Calculated properties

Formula; Space group; Method; Remark; Top optical phonon [cm⁻¹]
Mo6Ti; No. 166; DFT-HSE06; without LO-TO splitting; 294